Computed values

Crystal & Symmetry & System & Method & Result \\
\hline
monoclinic ordered GeS0.125Se0.875 & Pm & [010] axis strained uniaxially by -1.2% & HSE06@PBE & theoretical E_g 1.2 eV \\
orthorhombic Al3 O9 Sc2 Y1 & Cmmm & external pressure of 6 GPa & PBE & average volume per atom 10 Å³ per atom \\
ScYAl2As4 & I4/mmm & - & LDA & electronic density of states near the Fermi level (within about 0.2 eV) 0.274 states/eV per atom \\
LaAgO2 & R-3m & - & PBE+D3(BJ) & average volume per atom 20 Å³ per atom \\
AgBiSbCl & R3m & at 1 GPa & PBE & hole eff. mass (directional harmonic avg.) 0.522 m_e \\
trigonal Pb3 Si1 & P3m1 & - & RPBE & average volume per atom 38 Å³ per atom \\
hexagonal C2 Hf1 W3 & P63/mmc & +2% biaxial strain parallel to (0001), zero out-of-plane strain & LAK & electronic density of states near the Fermi level (within about 0.4 eV) 0.703 states/eV per atom \\
cubic As1 Na6 O8 P1 & P23 & - & LDA & hole eff. mass (directional harmonic avg.) 4.553 m_e \\